SCAN+rVV10 gives the (100) facet of tetragonal SrTiIr intermetallic [P4/nmm, no. 129] (8.6 Å film) a work function of 3.1 eV. AM05 predicts that the (11-20) facet of rhombohedral BaSrMgPd intermetallic [R3m, no. 160] (11.4 Å film) has a work function of 1.7 eV. r2SCAN predicts that a (001) surface slab of Sc2N (scandium nitride) (about 7 Å thick, with Al for the outermost Sc) has a work function of 3.1 eV. PBEsol gives the (110) surface of Hf4CN3 [P4/mmm] (11.3 Å film) a work function of 2.5 eV. HSE06 predicts that the (10-10) facet of trigonal PdNiSn2 intermetallic [P-3m1, no. 164] (13.9 Å film) (remark: doubtful) has a work function of 4.2 eV. HSE06 gives the (101) facet of tetragonal HfTa2Ge2 (hafnium tantalum germanide) [P4/mbm, no. 127] (12.5 Å film) a work function of 3.9 eV. rev-vdW-DF2 predicts that the (11-20) surface of Cu3Al [P3m1] (6.6 Å film) has a work function of 4.6 eV. PBEsol predicts that the (100) facet of tetragonal Sr2Cu2CoO2Se2 [I4/mmm, no. 139] (5.8 Å film) has a work function of 3.5 eV. PBEsol predicts that the (001) facet of cubic V4AgTe8 (vanadium silver telluride) [F-43m, no. 216] (10.9 Å film) has a work function of 5.0 eV. r2SCAN+SOC gives the (11-20) facet of rhombohedral La4AuAg2Ga intermetallic [R-3m, no. 166] (7.9 Å film) a work function of 3.1 eV. r2SCAN predicts that the (010) facet of orthorhombic Ti2Mo2CN [Imm2, no. 44] (4.2 Å film) has a work function of 3.8 eV. r2SCAN predicts that the (001) facet of orthorhombic Sc6Ru5Ge (scandium ruthenium germanide) [Immm, no. 71] (6.7 Å film) has a work function of 4.2 eV. PBEsol+D3(BJ) predicts that the (10-10) facet of rhombohedral MgAu4Zn2Al intermetallic [R-3m, no. 166] (5.2 Å film) has a work function of 4.7 eV. PBEsol gives the (101) facet of tetragonal CeRuAsO [P4/nmm, no. 129] (3.6 Å film) a work function of 4.1 eV. r2SCAN gives the (110) facet of NaCl-type indium(III) arsenide (12.0 Å film) a work function of 4.8 eV. When InAs (F-43m) is measured, the work function is 4.9 eV (single crystal, (110) face, cleaved facet). r2SCAN gives a (001) surface slab of TiPd2 intermetallic (about 9 Å thick, with Au for the outermost Pd) a work function of 5.1 eV. PBEsol gives the (11-20) surface of Y4RuCu2Zn [R-3m] (7.3 Å film) a work function of 3.4 eV. AM05 gives the (100) facet of tetragonal YFeSi (yttrium iron silicide) [P4/nmm, no. 129] (8.0 Å film) a work function of 3.2 eV. HSE06 gives the (100) surface of NaSr3Sb2H [Immm] (7.1 Å film) (remark: doubtful: the run may have ended in a false, metastable or unconverged electronic or spin state) a work function of 3.3 eV. r2SCAN gives the (100) surface of SrCa2Ga2 [I4/mmm] (12.1 Å film) a work function of 2.8 eV. HSE06 gives the (110) facet of monoclinic TiNb2C2 (titanium niobium carbide) [C2/c, no. 15] (4.4 Å film) a work function of 3.1 eV. PBEsol predicts that the (110) facet of tetragonal TiNbCN [I41md, no. 109] (9.2 Å film) has a work function of 3.5 eV. PBEsol predicts that the (110) facet of tetragonal MgPt2Al intermetallic [P4/mmm, no. 123] (6.1 Å film) has a work function of 4.5 eV. HSE12s gives the (110) facet of monoclinic RuNi4Al5 intermetallic [C2/m, no. 12] (7.7 Å film) a work function of 4.6 eV.